Within HSE06 on r²SCAN geometries, an O atom (bonded to 1 In, 1 Ga and 1 Zn; 3.41 Å from the defect) at interstitial H (charge -1; as a hydroxyl; nearest metals Ga at 2.4 Å, In at 2.5 Å, Zn at 2.6 Å, In at 2.7 Å and Zn at 2.7 Å) in amorphous InGaZnO4 (cooled at 270 K/ps) (remark: such values missed their lab check; a learned potential made the glass; it may ionize in a larger cell; metals trap two of the electrons, and in HSE06 such forms are almost never as stable as charge +1; includes a lasting rearrangement of the glass; the sign means little, as η is near 1) is found to have a ¹⁷O quadrupolar coupling constant C_Q of -3.42 MHz.